DFT-PBEsol predicts that Be$_{2}$TaVP$_{2}$ [P$\bar{6}$m2] has an E$_{f}$ of -0.3 eV/atom.

DFT-PBE gives PNbSe4 [Cmmm] an E$_{f}$ of -0.2 eV/atom.

rSCAN predicts that InTiCN [P4/mmm] (remark: doubtful: it includes the strain energy of another functional's geometry) has an E$_{f}$ of -0.1 eV/atom.

rev-vdW-DF2 gives WCl$_{6}$ [Im$\bar{3}$m] an E$_{f}$ of -1.0 eV/atom. In experiments on WCl6 (R-3), the formation enthalpy is -602.5 kJ/mol (298 K).

DFT (LDA) predicts that Pb$_{8}$S$_{2}$Se$_{3}$Te$_{3}$ [Pmm2] has an E$_{f}$ of -0.4 eV/atom.

RPBE+D3 gives Ga3AlN4 [Cm] (remark: doubtful: it includes the strain energy of another functional's geometry) an E$_{f}$ of -0.6 eV/atom.

PET-OMAD-S (machine-learned potential) predicts that Ti6GaAl5 [C2/m] has an E$_{f}$ of -0.4 eV/atom.

SevenNet-0 (machine-learned potential) predicts that Fe2PtNi5 [Pmmm] has an E$_{f}$ of 0.0 eV/atom.